At the PET-OMat-S+D3(BJ) (machine-learned potential) level, BiSb5Se9 (Cm, monoclinic) shows a G_VRH of 19.76 GPa, a polycrystalline Young's modulus (Hill) of 50.68 GPa, a maximum phonon frequency at Γ (simulation cell) of 204.2 cm⁻¹, an E_mix (ref. Bi2Se3 and Sb2Se3, both R-3m) of -0.920 meV atom⁻¹ and a polycrystalline Poisson's ratio ν (Hill average) of 0.282. According to DFT-r2SCAN, B3AlNAs3 (Amm2) has a G_VRH of 113.3 GPa, a polycrystalline Young's modulus (Hill) of 268.1 GPa, a polycrystalline Poisson's ratio ν (Hill average) of 0.183, a longitudinal sound velocity vl (polycrystalline) of 7.902 km s⁻¹, a shear sound speed (polycrystalline) of 4.922 km s⁻¹ and an elastic Debye temperature θD of 682.7 K. At the EAM (force field) level, PtCoZr4 (I422, tetragonal) shows a G_VRH of 26.87 GPa, a polycrystalline Young's modulus (Hill) of 75.47 GPa, an elastic modulus C11 of 150.0 GPa, an elastic modulus C12 of 135.9 GPa, an elastic modulus C13 of 110.2 GPa and an elastic modulus C33 of 172.3 GPa. According to PET-MAD-S 1.6 (machine-learned potential), HfTi3V6Mo4 (Cm) has a G_VRH of 30.32 GPa, a polycrystalline Young's modulus (Hill) of 85.18 GPa, a maximum phonon frequency at Γ (simulation cell) of 267.3 cm⁻¹, an E_mix (ref. Ti2V3Mo2 and Hf2V3Mo2, both R-3m) of 3.287 meV atom⁻¹, a polycrystalline Poisson's ratio ν (Hill average) of 0.405 and a longitudinal sound velocity vl (polycrystalline) of 4.919 km s⁻¹. At the DFT-PBEsol level, Ru2BaO6 (P-31m, trigonal) shows a G_VRH of 33.47 GPa, a polycrystalline Young's modulus (Hill) of 90.03 GPa, an elastic modulus C11 of 207.1 GPa, an elastic modulus C12 of 135.1 GPa, an elastic modulus C13 of 56.74 GPa and an elastic modulus C33 of 89.56 GPa. According to PET-OMat-S (machine-learned potential), IrCo4 (I4/mmm) has a G_VRH of 106.9 GPa, a polycrystalline Young's modulus (Hill) of 267.8 GPa, an elastic modulus C11 of 349.7 GPa, an elastic modulus C12 of 63.95 GPa, an elastic modulus C13 of 142.7 GPa and an elastic modulus C33 of 231.8 GPa. At the PET-OMat-S (machine-learned potential) level, BiSc3Se4S2 (P21/m, monoclinic) shows a G_VRH of 24.45 GPa, a polycrystalline Young's modulus (Hill) of 63.74 GPa, a maximum phonon frequency at Γ (simulation cell) of 299.4 cm⁻¹, an E_mix (ref. Sc3BiS6 and Sc3BiSe6, both P21/m) of 9.497 meV atom⁻¹, a polycrystalline Poisson's ratio ν (Hill average) of 0.303 and a longitudinal sound velocity vl (polycrystalline) of 4.100 km s⁻¹. According to PET-OMAD-S+D3(BJ) (machine-learned potential), CuBaAs (P213, cubic) has a G_VRH of 18.67 GPa, a polycrystalline Young's modulus (Hill) of 50.08 GPa, an elastic modulus C11 of 67.46 GPa, an elastic modulus C12 of 45.29 GPa, an elastic modulus C44 of 26.47 GPa and a polycrystalline Poisson's ratio ν (Hill average) of 0.342. According to SevenNet-0 (machine-learned potential), Sc2TiO5 (Cmcm) has a G_VRH of 58.51 GPa, a polycrystalline Young's modulus (Hill) of 156.1 GPa, a polycrystalline Poisson's ratio ν (Hill average) of 0.334, a longitudinal sound velocity vl (polycrystalline) of 8.166 km s⁻¹, a shear sound speed (polycrystalline) of 4.074 km s⁻¹ and an elastic Debye temperature θD of 581.4 K. According to PET-OMat-S (machine-learned potential), Ni3Pt2Co (P3m1, trigonal) has a G_VRH of 94.50 GPa, a polycrystalline Young's modulus (Hill) of 246.8 GPa, an elastic modulus C11 of 370.6 GPa, an elastic modulus C12 of 153.6 GPa, an elastic modulus C13 of 125.3 GPa and an elastic modulus C33 of 356.7 GPa. At the Stillinger-Weber (force field) level, Zn3Cd3S2Te2Se2 (Pm, monoclinic) shows a G_VRH of 30.05 GPa, a polycrystalline Young's modulus (Hill) of 77.85 GPa, a maximum phonon frequency at Γ (simulation cell) of 417.6 cm⁻¹, an E_mix (ref. Cd3Zn3S2Se4 and Cd3Zn3S2Te4, both Pm) of 0.296 meV atom⁻¹, a polycrystalline Poisson's ratio ν (Hill average) of 0.295 and a longitudinal sound velocity vl (polycrystalline) of 4.386 km s⁻¹. At the PET-OMat-S (machine-learned potential) level, PdV2Ta6 (Immm, orthorhombic) shows a G_VRH of 46.92 GPa, a polycrystalline Young's modulus (Hill) of 129.9 GPa, a maximum phonon frequency at Γ (simulation cell) of 217.5 cm⁻¹, an E_mix (ref. Ta8Pd and V8Pd, both I4/mmm) of 21.96 meV atom⁻¹, a polycrystalline Poisson's ratio ν (Hill average) of 0.384 and a longitudinal sound velocity vl (polycrystalline) of 4.201 km s⁻¹.